HfO2 (Pca21), Si on Hf's site next to Ti on Hf's site, charge -1, C1 symmetry; HSE06 at r²SCAN's lattice; average Si–O bond length (3 bonds of the defect Si, 96-site supercell, single k-point): 1.779 Å